DFT results

| Crystal | Symmetry | System | Method | Remark | Result |
|---|---|---|---|---|---|
| hydroxylated monoclinic HfO<sub>2</sub>(-111) slab carrying 2.3 bridging and 2.3 terminal OH groups per square nanometer | - | band of the Hf-O stretch of OH bonded to Hf (one mode per cell) at the reacting site before the step O-H* + O-Hf(OH)3* → (O)2Hf(OH)2* + H2O (earlier: HfCl4 binds at O-H and loses Cl as HCl, then H2O replaces the grafted group's Cl with OH, releasing HCl (three times)), 1.3 nm² per periodic cell | r2SCAN+rVV10 | such values missed their lab check in r2SCAN+rVV10 | harmonic wavenumber 707 cm-1; harmonic wavenumber with D in place of H 698 cm-1 |
| otherwise clean Si(001)-2×1, with its top layer of Ge | - | band of the Ge-H stretch of GeH bonded to Ge and two Si (one mode per cell) at the reacting site after the step SiH2* → SiH* + H* (bridging neighbouring atoms of two dimers in one row (Ge and Ge)), 2.4 nm² cell | r2SCAN+rVV10 | the product may have lower forms | harmonic wavenumber 2061 cm-1; anharmonic wavenumber (Morse estimate) 1980 cm-1; harmonic wavenumber with D in place of H 1467 cm-1 |
| clean Mo(110) | - | band of the skeletal bend at CH bonded to two C and two Mo (mixed with the skeletal bend at C bonded to two C and two Mo; the higher in wavenumber of 2 such; one mode per cell) at the reacting site after the step C5H5* → C5H4* + H* (earlier: Cp is adsorbed alone), 1.1 nm² per periodic cell | PBEsol | such values missed their lab check in r2SCAN+rVV10; the product may have lower forms | harmonic wavenumber 618 cm-1 |
| hydroxylated α-cristobalite SiO<sub>2</sub>(101) (single silanols, 4.9 OH/nm²) | - | band of the antisymmetric C-H stretch of CH3 bonded to N (the lower in wavenumber of 2 such; 4 modes per cell) at the reacting site after the step O-SiMe3* + SiH(NMe2)3 → O-SiH(NMe2)2* + SiMe3(NMe2) (earlier: SiMe3(NMe2) binds at O-H and loses NMe2 as HNMe2), 1.6 nm² per periodic cell | r2SCAN+rVV10 | such values missed their lab check in r2SCAN+rVV10; the product may have lower forms | harmonic wavenumber (intensity-weighted mean) 3019 cm-1; anharmonic wavenumber (Morse estimate) 2888 cm-1; harmonic wavenumber with D in place of H 2235 cm-1 |
| AlN | - | N self-interstitial (N<sub>i</sub>), charge 0, Cs symmetry, local vibrational mode: the only one, mainly a stretch of N-N | HSE06 at r2SCAN's lattice | - | harmonic wavenumber 1306 cm-1 |
| hydroxylated α-Al2O3(0001), with 15.3 bridging OH per nm² | - | band of the O-H stretch of weakly hydrogen-bonded OH bonded to two Al and Mo (one mode per cell) at the reacting site before the step O-H* + (O)2MoF4* → (O)3MoF3* + HF (earlier: MoF6 binds at O-H and loses F as HF, then the grafted group loses F as HF to another O-H), 1.4 nm² cell | rev-vdW-DF2 | such values missed their lab check in r2SCAN+rVV10 | harmonic wavenumber 3630 cm-1 |
| OH-terminated amorphous InGaZnO<sub>4</sub> (6.9 OH nm⁻²) | - | band of the skeletal bend at Ga bonded to five O (mixed with the bend of OH bonded to Ga and In; Ga-O stretch of O bonded to two Ga and Zn; one mode per cell) at the reacting site after the step O-GaMe2* + H2O → O-GaMe(OH)* + CH4 (earlier: GaMe3 binds at O-H and loses Me as CH4), 1.2 nm² per periodic cell | rev-vdW-DF2 | such values missed their lab check in r2SCAN+rVV10; one small patch, and a learned potential made the glass; the product may have lower forms | harmonic wavenumber 751 cm-1 |
| cubic Y2O3 | Ia-3 | Si on Y's site next to Zr on Y's site, charge -1, C1 symmetry, local vibrational mode: the 2nd highest of 2 found about its light atoms, mainly a stretch of O-Si | RPBE at r2SCAN's lattice | its lab check passed, but had no case like this | harmonic wavenumber 680 cm-1 |
| 4H-SiC | P63mc | Mg on Si's site next to vanadium (V, which isn't a vacancy) on Si's site, 4H polytype, charge 0, Cs symmetry, local vibrational mode: the highest of 3, mostly of atoms other than the defect's Mg, in a phonon gap | HSE06 at r2SCAN's lattice | its lab check passed, but had no case like this | harmonic wavenumber (96-site cell, one k-point) 702 cm-1 |
| ZnSe | - | In-Al pair (In<sub>Zn</sub>–Al<sub>Zn</sub>), charge 0, Cs symmetry, local vibrational mode: the 2nd highest of 3 | PBEsol at r2SCAN's lattice | - | harmonic wavenumber (64-site cell, one k-point) 325 cm-1 |
| Ge | - | Li-Si pair (Li<sub>i</sub>–Si<sub>Ge</sub>), at the measured lattice, charge +1, C2v symmetry, local vibrational mode: the 3rd highest of 6 | PBEsol | - | harmonic wavenumber (64-site cell, one k-point) 363 cm-1 |
| Ru(0001) with hcp-site O at one-quarter-monolayer coverage in a (2×2) arrangement | - | band of the umbrella of CH3 bonded to three Ru (one mode per cell) at the reacting site after the step AlMe3 → AlMe2* + Me*, 1.0 nm² per periodic cell | PBEsol | such values missed their lab check in r2SCAN+rVV10; the product may have lower forms | harmonic wavenumber 1242 cm-1 |
| clean Al(111) | - | band of the Mo-C stretch of C bonded to Mo and O (one mode per cell) at the reacting site after the step Mo(CO)6 → Mo(CO)5* + CO*, 1.1 nm² per periodic cell | rev-vdW-DF2 | such values missed their lab check in r2SCAN+rVV10; the product may have lower forms | harmonic wavenumber 402 cm-1 |
| NH<sub>2</sub>/NH-terminated β-Si<sub>3</sub>N<sub>4</sub>(10-10) (4.5 NH<sub>2</sub> nm⁻², 4.5 NH nm⁻²) | - | band of the rock of CH3 bonded to N (mixed with the antisymmetric N-C stretch of CH3 bonded to N; the 3rd highest in wavenumber of 3 such; 6 modes per cell) at the reacting site after the step N-H* + Hf(NMe2)4 → N-Hf(NMe2)3* + HNMe2, 1.3 nm² per periodic cell | PBEsol | such values missed their lab check in r2SCAN+rVV10; the product may have lower forms | harmonic wavenumber (intensity-weighted mean) 1037 cm-1 |
| clean W(110) | - | band of the bend of CH bonded to two C and two W (mixed with the bend of CH bonded to two C and W; C-C stretch of CH bonded to two C and W; the 2nd highest in wavenumber of 5 such; one mode per cell) at the reacting site after the step RuCp2 → Ru(C5H5)* + C5H5*, 1.1 nm² per periodic cell | r2SCAN+rVV10 | such values missed their lab check in r2SCAN+rVV10; the product may have lower forms | harmonic wavenumber 1035 cm-1 |
| GaN | - | Li-B pair (Li<sub>Ga</sub>–B<sub>Ga</sub>), charge -1, C1 symmetry, local vibrational mode: the 4th highest of 9, in a phonon gap | r2SCAN | its lab check passed, but had no case like this | harmonic wavenumber 481 cm-1; harmonic wavenumber (¹⁰B in place of ¹¹B at the defect's B) 483 cm-1 |